DFT results

## α-cristobalite SiO2(101) with 4.9 single silanols per nm², reaction O-MoOCl3* + H2O → O-MoCl3(OH)2* (addition across a double bond; following O-H* + MoOCl4 → O-MoOCl3* + HCl; the grafted Mo is bonded to one O of the surface), 1.63 nm² cell
r2SCAN+rVV10 results
d(H–O) at the TS (bond formed): 1.14 angstrom
d(Mo–O) at the TS (bond formed): 2.10 angstrom
d(O–H) at the TS (bond cleaved): 1.32 angstrom
lower bound on the imaginary frequency of the transition state: 1228 1/cm